Computed values

[DFT-HSE06] CaLaPd2As2 in P-3m1, no. 164, lattice parameters set to BaLaPd2As2 values: density of states within about 0.2 eV of the Fermi energy = 0.189 states/eV per atom
[rMS-RPBEl] MoZr2N in Immm, no. 71: density of states within about 0.2 eV of the Fermi energy = 0.703 states/eV per atom, ⟨vF⟩ = 3.037 10⁵ m/s